DFT (PBEsol) gives C54 TiSi<sub>2</sub> with Ti substituted on Si sites at the (101) twin boundary (one antisite atom per 0.80 nm², with a the shortest axis and c the longest) (remark: not checked against measurements) a segregation energy at the free surface minus that at the interface per antisite atom (both negative if bound), for the most stable site on either fracture surface of -0.85 eV.

hybrid DFT (HSE06) gives Ge on Al's site next to a vacancy of Al in α-Al2O3 (R-3c) (charge -1, spin 1/2, about C1 symmetry, nucleus: Ge with 6 O at 1.84 to 1.95 Å, part of the defect, 5.46 Å from the atom with the most spin) an e²qQ/h of ⁷³Ge of -8.23 MHz, an EFG asymmetry (V<sub>xx</sub> − V<sub>yy</sub>)/V<sub>zz</sub> of 0.14 and an integrated spin magnetization in the atom's Voronoi volume of 0.000 electrons.

ωB97M-V with measured sublimation enthalpies and rev-vdW-DF2's formation energy of the solid gives the reaction Al(CH3CH(CH2)CH3)3(g) + CoH(PF3)4(g) → CoAl(s) + 3 CH3C(CH2)CH3(g) + 4 PF3(g) + 2 H2(g) (remark: this method missed its lab check) a ΔH(298 K) of reaction of 1.68 eV.

LAK predicts that substitutional N at the O site in an amorphous Al<sub>2</sub>O<sub>3</sub> stack between TiN(001) electrodes (interface 1, a-Al<sub>2</sub>O<sub>3</sub> side, 8.1 Å from the electrode's surface plane, site bonded to 3 Al, 8.6×10¹³ /cm²) (remark: one site in one model) has a defect charge q for the Fermi level at that of the electrode of -1 e, an electrons donated by the defect to the electrode (Bader) of -0.62 and a Bader charge of the N atom of -2.43 e.

DFT (r2SCAN) predicts that Si segregated at the Σ9 (114)[1-10] symmetric tilt grain boundary in bcc W (one W atom replaced by solute per 0.85 nm² of GB, 1.3 Å from the boundary plane) (remark: this method missed its lab check) has a solute binding energy relative to a substitutional site in bulk W, negative if bound of -0.84 eV.

transition-state theory on rev-vdW-DF2//r2SCAN+rVV10 gives the reaction Al (adatom) + In (top layer) → Al (top layer) + In (adatom) (an adatom's exchange into the top layer) on clean (110) surface of InAs (surface supercell of 1.57 nm²) (remark: not checked against measurements; its electronic state is in doubt) a log10 k (k in s⁻¹) at 400 °C of 8.2, a log10 k (k in s⁻¹) at 550 °C of 9.0 and a log10 k (k in s⁻¹) at 700 °C of 9.6.

PBEsol on r2SCAN+rVV10 geometries gives a (001)-oriented rock-salt MgO/BeO superlattice (2 and 1 cation planes in turn, stress-free, space group Cc, pseudocubic axes a ≤ b) (remark: this method missed its lab check; the rock-salt cell is probably only metastable; functionals give different forms of the rock-salt cell; functionals give different space groups) an aa component of the electronic dielectric tensor of 3.12, a high-frequency dielectric constant along b of 3.14 and an ε^∞_cc of 3.23.

DFT (PBEsol) gives polar orthorhombic (Pca21) HfO2 with Ca on 3.12% of the cation sites and compensating vacancies on 1.56% of the O sites ((001) film at -3% biaxial strain, one quasi-random Hf31CaO63 cell) (remark: not checked against measurements) an average clamped static dielectric constant of 20.3, a static dielectric constant perpendicular to the film plane at constant strain of 21.9, a mean high-frequency relative permittivity of 5.10, an ε<sub>11</sub>^S (static, a = long axis) of 17.9, a static dielectric tensor component ε<sub>22</sub> at constant strain of 21.0 and a static relative permittivity ε<sub>r</sub> along the polar c-axis at constant strain of 21.9.

one-shot HSE06 on r2SCAN+rVV10 orbitals and geometries predicts that a free-standing (110) film of 7 cation layers cut from zinc blende (F-43m) AlN (clean slab, indexed to a 4.4 × 4.4 × 4.4 Å bulk cell) (remark: not checked against measurements; the k-mesh can miss a band edge) has an energy from the valence band maximum to the vacuum level (average of both surfaces) of 6.39 eV, an electron affinity averaged over both surfaces of 2.57 eV and a computed E<sub>gap</sub> (counting any surface states) of 3.82 eV.

r2SCAN ΔSCF on r2SCAN+rVV10 geometries predicts that a Cl atom (bonded to Si, and to Rh of the surface) of intact adsorbed SiCl2 on bare Rh(111) (coverage 1.01 per nm²) (remark: not checked against measurements; at best metastable, as a reacted form is lower) has a Cl 2p3/2 core-electron binding energy shift (ΔCEBE) relative to Cl bound to Si in an isolated SiCl<sub>2</sub> molecule once the adsorbate-free substrate's work function is added of -2.25 eV, a Cl 2p3/2 XPS shift due to initial-state effects, relative to Si-bound Cl in SiCl<sub>2</sub> vapor, after adding the work function of the surface without adsorbate of 0.63 eV and a core-hole screening part of the Cl 2p3/2 CLS relative to Cl bonded to Si in an isolated SiCl<sub>2</sub> molecule, with the pre-adsorption surface work function added to the binding energy of -2.88 eV.

r2SCAN ΔSCF on r2SCAN+rVV10 geometries gives a surface C atom (bonded to 3 H, and to C of the adsorbate; 1.6 Å below the adsorbate-free surface's top heavy atom) beside reacted MeCHO (turned into C3H7O (with CH3 from the slab, on Si)) on amorphous SiO<sub>2</sub> with a surface Si-CH<sub>3</sub> density of 4.1 nm⁻² (adsorption density 0.69 nm⁻²) (remark: its lab check passed, but had no case like this; one small patch, and a learned potential made the glass; other products may be lower) a C 1s BE (vs. E<sub>vac</sub> of the adsorbate-free surface, one-point calibration to experiment) of 289.32 eV.

r2SCAN ΔSCF on r2SCAN+rVV10 geometries gives a C atom (bonded to H and 2 O) of intact adsorbed HCOOH on hydroxylated (-111) surface of monoclinic HfO<sub>2</sub> with 2.3 terminal and 2.3 bridging OH groups per nm² (adsorption density 0.76 nm⁻²) (remark: not checked against measurements; at best metastable, as a reacted form is lower; less sure, as electrons probably drifted into a level that the hole pulls down) a C 1s core-level shift relative to C bonded to H and 2 O in gas-phase HCOOH of -1.29 eV and a final-state (screening) part of the C 1s shift (relative to C bonded to H and 2 O in gaseous HCOOH) of -2.08 eV.

HSE06 ΔSCF on r2SCAN+rVV10 geometries predicts that a B atom (in B2H6; bonded to 3 H, and to Ge of the surface) of reacted B2H6 (rearranged) on unpassivated germanium (100) in the p(2×2) tilted-dimer structure (adsorption density 0.78 nm⁻²) (remark: not checked against measurements; other products may be lower) has a B 1s CLS vs. the B site with 4 H and one B as bonded neighbors in gas-phase B<sub>2</sub>H<sub>6</sub> of -3.69 eV.

r2SCAN+rVV10 gives a free-standing (-101) film of 8 cation layers cut from monoclinic (P21/c) ZrO2 (with 1 × (O replaced by 2 F) on each face per 35 Å² cell) (remark: not checked against measurements; the k-mesh can miss a band edge) an energy from the valence band maximum to the vacuum level (average of both surfaces) of 8.62 eV, an electron affinity averaged over both surfaces of 4.31 eV and a computed E<sub>gap</sub> (counting any surface states) of 4.31 eV.

ωB97M-V//r2SCAN+rVV10 predicts that the reaction Be (adatom) + Al (top layer) → Be (top layer) + Al (adatom) (an adatom's exchange into the top layer) on clean (10-10) surface of AlN (surface supercell of 1.23 nm²) (remark: not checked against measurements) has an activation energy of 1.19 eV and a reverse activation barrier E<sub>a</sub>(rev) of 1.93 eV.

r2SCAN+rVV10 gives tetragonal-phase (P4mm) BaTiO<sub>3</sub>(001) with SrO-terminated SrRuO<sub>3</sub>(001) top and bottom contacts shorted together (17 cation planes thick, ending in TiO2, at -2.2% biaxial strain, cubic perovskite SrRuO3 strained to fit the film, abrupt single-domain model, at the interface that the polarization points toward) (remark: not checked against measurements) a density of atomic contacts across the interface between film-side Ti and electrode-side Sr of 26.6 per nm², a length of the shortest contact between titanium in the film and strontium in the electrode of 3.37 Å, a mean interfacial bond length between film Ti and electrode Sr of 3.37 Å, a density of atomic contacts across the interface between film-side Ba and electrode-side Sr of 6.6 per nm², a length of the shortest contact between barium in the film and strontium in the electrode of 4.08 Å and a mean interfacial bond length between film Ba and electrode Sr of 4.08 Å.

r2SCAN+rVV10 predicts that tricarbonyl(cycloheptatriene)molybdenum adsorbed on Cu<sub>2</sub>O(100) with bridging OH at an areal density of 5.6/nm², standing in for copper's native oxide (supercell area of 1.43 nm²) (remark: not checked against measurements) has a ΔE<sub>ads</sub> for the molecularly adsorbed state (negative = stable) of -0.97 eV.

DFT (r2SCAN) gives an O atom (bonded to 2 Ga and 1 Zn; 3.43 Å from the defect) at an O vacancy holding one H (charge +1; as H on metal; the missing O was bonded to 1 Ga and 3 Zn; nearest metals Zn at 1.7 Å, Zn at 1.9 Å, Zn at 2.2 Å, Ga at 2.9 Å and Zn at 2.9 Å) in amorphous In-Ga-Zn oxide (In:Ga:Zn = 1:3:6) (remark: not checked against measurements; a learned potential made the glass; without the cell's charged background, about 0.2 eV higher per unit of positive charge; with the core hole its sign may differ) an initial-state chemical shift of the O 1s binding energy from its mean in the defect-free film of -0.22 eV and an initial-state chemical shift of the O 1s XPS binding energy from the same atom's defect-free value of 0.13 eV.

ωB97M-V//ωB97X-D3(BJ) gives the gas-phase dissociation PO(OMe)2⁺ → PO(OMe)⁺ + OCH3 (remark: not checked against measurements) a fragmentation energy at 0 K of 4.98 eV.

ωB97M-V/SMD//B3LYP-D4 gives the cleavage of the Ge–H bond in the Ge(SiH<sub>3</sub>)<sub>2</sub>F–H cluster model of SiGe by OH⁻ in aqueous solution (plus 3 explicit H2O, etchant conc. 1 M, proceeding associatively) (remark: this method missed its lab check; ωB97M-V's barriers for Ge and SiGe are far above those from measured etch rates) a ΔG‡ at 25 °C (maximum rise in G from the reactants or any prior minimum) of 103.7 kJ/mol, a base-10 logarithm of the per-bond Eyring rate in s⁻¹ at 25 °C and an etchant concentration of 1 mol L⁻¹ of -5.4 and a log10 of the dilute-limit bimolecular TST rate constant per bond in M⁻¹ s⁻¹ at 25 °C of -3.5.

DFT (r2SCAN) gives tetragonal P42/nmc HfO<sub>2</sub> with Sr substituting 3.12% of the cation sites and charge-compensating vacancies on 1.56% of the O sites (zero external stress, random alloy modelled by one Hf<sub>31</sub>SrO<sub>63</sub> SQS) (remark: not checked against measurements; the tetragonal cell is distorted, and is tetragonal only on average) a smallest pseudocubic lattice constant of 5.094 Å, a middle pseudocubic lattice parameter of 5.099 Å and a largest pseudocubic lattice parameter of 5.191 Å.

DD-PBE0 on r2SCAN+rVV10 geometries gives rutile-phase TiO<sub>2</sub> (P1 phase, (101) film, biaxial strain of +3%) (remark: not checked against measurements) a computed E<sub>gap</sub> of 3.20 eV.

ωB97M-V//ωB97X-D3(BJ) gives the bimolecular gas-phase exchange WOCl<sub>4</sub> + SiH<sub>2</sub>Cl<sub>2</sub> → WH(O)Cl<sub>3</sub> + SiHCl<sub>3</sub> (remark: not checked against measurements) a heat of reaction ΔH at 298 K of -24.4 kJ/mol, a reaction Gibbs energy Δ<sub>r</sub>G at 100 °C and 1 bar of -29.6 kJ/mol, a reaction Gibbs energy Δ<sub>r</sub>G at 200 °C and 1 bar of -31.1 kJ/mol, a reaction Gibbs energy Δ<sub>r</sub>G at 300 °C and 1 bar of -32.6 kJ/mol and a reaction Gibbs energy Δ<sub>r</sub>G at 400 °C and 1 bar of -34.1 kJ/mol.

r2SCAN ΔSCF gives an O atom (neighbours Zn at 1.92 Å (which has 4 O), In at 2.04 Å (5 O), In at 2.09 Å (5 O); 3.88 Å from the defect) at an O vacancy holding one H (charge +1; as H on metal; the missing O was bonded to 3 In and 1 Zn; nearest metals Zn at 2.2 Å, In at 2.2 Å, In at 2.3 Å, In at 2.3 Å and Zn at 3.4 Å) in amorphous ternary oxide containing indium and zinc in a mole ratio of 2 to 1 (remark: not checked against measurements; a learned potential made the glass; without the cell's charged background, about 0.2 eV higher per unit of positive charge) an O 1s core-level shift (CLS) from the mean O binding energy in the pristine film of -0.27 eV.

r2SCAN+rVV10 gives the reaction Hf(NO3)4 → HfN4O12* (with its ring open) at a full inhibitor layer of acetylacetone (enol) (bound by Hacac → C5H7O2* + ½ H2; 2.7 per nm²) on clean (111) surface of copper (supercell area of 1.48 nm²) (remark: not checked against measurements; the inhibitors move aside, over an unknown barrier) a ΔE‡ relative to the separated reactants of -1.76 eV, an E<sub>TS</sub> − E<sub>IS</sub>, with the adsorbed state as initial state (IS) of 0.11 eV and a reaction energy with the products still adsorbed, referenced to the separated reactants of -3.48 eV.

r2SCAN+rVV10 gives a surface Si atom (bonded to 4 N; 2.6 Å below the surface's top heavy atom) of amorphous Si2N2O with 1.7 NH2, 3.4 OH and 3.4 NH per nm² (remark: one small patch, and a learned potential made the glass; the surface is metastable, as it has a lower form) a length of the shortest silicon–nitrogen bond of 1.71 Å and a longest Si–N bond length of 1.78 Å.

r2SCAN+rVV10 predicts that the etch step (*N)2SiF2 + HF(g) + H2O(g) → (*N)SiF3 + *NH + H2O(g) (HF breaking the Si-N back bond, with H2O as the proton's relay; once the site has reacted with 1 HF) on amorphous Si<sub>3</sub>N<sub>4</sub> terminated with 4.3 F atoms and 4.3 NH groups per nm² (Si site, starting coordination 2 F (1.58, 1.58 Å) + 2 N (1.72, 1.74 Å), rupture of the 1.72 Å bond, lateral cell area 1.16 nm²) (remark: one patch of a glass that a learned potential made; one site of one small amorphous model; the saddle covers only part of the step; the surface is metastable, as it has a lower form) has a lower limit for the imaginary reaction-coordinate frequency of the activated complex of 527 cm-1.

ωB97X-D3(BJ) predicts that the bimolecular gas-phase exchange MoO<sub>2</sub>F<sub>2</sub> + Al(CH<sub>3</sub>)<sub>2</sub>Cl → MoO<sub>2</sub>ClF + Al(CH<sub>3</sub>)<sub>2</sub>F has a Mo–F interatomic distance for the bond that reacts in the first reactant of 1.84 Å, a BO_Mayer(Mo–F) of the reacting bond in reactant 1 of 0.82, a Hirshfeld atomic charge on molybdenum in reactant 1 of 1.10 e, an Al–Cl bond length (reacting bond, second reactant) of 2.11 Å, a BO_Mayer(Al–Cl) of the reacting bond in reactant 2 of 1.14 and a Hirshfeld atomic charge q(Al) in the second reactant of 0.58 e.

LAK on r2SCAN geometries predicts that an In atom (bonded to 5 O; 3.37 Å from the defect) at interstitial H (charge -1; as H on metal; nearest metals In at 1.8 Å, In at 2.0 Å, In at 2.9 Å, In at 3.0 Å and Ga at 3.0 Å) in In-Ga-Zn oxide (amorphous, 4:1:1 metal atomic ratio) (remark: such values missed their lab check, which had only other elements; a learned potential made the glass; usually not the lowest form at this charge) has a ¹¹⁵In C_Q of -125 MHz.

LAK + a wind-force scattering model gives the exchange of a solute Sb atom with a neighboring Mo vacancy in Mo (Im-3m) (d = 2.73 Å, Δ(x, y, z) = (0.5, 0.5, 0.5) in fractional coordinates) (remark: the same calculation in r2SCAN missed its lab check; its sign is often wrong in transition metals) an electron-wind coefficient K = Z*<sub>wind</sub> ρ for current along the jump (negative for a push along the electron flow) of 82 μΩ-cm.

transition-state theory on r2SCAN on r2SCAN+rVV10 geometries gives one HF molecule in amorphous Si<sub>4</sub>O<sub>5</sub>N<sub>2</sub> network (remark: not checked against measurements; a learned potential made the glass; may hold only below about 10^3 Pa; for the intact gas, which may also react with the glass; uncertain by an order of magnitude or more; a real film may be far more permeable; in some cells the gas reacts beyond the saddle, or one of the path's saddles is unconfirmed, so the barrier may be too low, or the top is approximate, as no saddle converged) a log10 permeability in mol/(m s Pa) at 25 °C (dilute-gas limit, median of 5 cells) of -26.4.

hybrid DFT (HSE06) gives the fluorine-hydrogen pair (F<sub>O</sub>–H<sub>i</sub>) in HfZrO<sub>4</sub> (Pc) (polar orthorhombic phase, Hf and Zr in alternate (001) planes, charge +1, spin 1/2, on the O site with 1 Hf and 2 Zr at a mean 2.11 Å, about C1 symmetry, nucleus: O with 2 Hf at 2.14 to 2.18 Å and 2 Zr at 2.14 to 2.18 Å, 2.18 Å from the atom with the most spin) (remark: this charge is never the stable one) a Fermi contact hyperfine coupling a<sub>iso</sub> of ¹⁷O of -3.09 MHz, an anisotropic part b of the ¹⁷O hyperfine interaction (A∥ = a<sub>iso</sub> + 2b) of -6.74 MHz, a ¹⁷O C<sub>Q</sub> of -0.81 MHz, an EFG asymmetry (V<sub>xx</sub> − V<sub>yy</sub>)/V<sub>zz</sub> of 0.77, an integrated spin magnetization in the atom's Voronoi volume of 0.081 electrons and a p-orbital spin population in the atom's PAW sphere of 0.020 electrons.